Simulation summary

crystal  space group  case  method  result
Bi3CuZr5  P63/mcm  (11-20) surface, outermost layer Bi, subsurface Zr, 2 Bi, 2 Zr and Zr4Cu2  r2SCAN  surface energy 1.21 J/m2
InGaZnO4  P2/m  O vacancy, an ordered alloy  PBE0  transition level above valence band (+2/0) 2.91 eV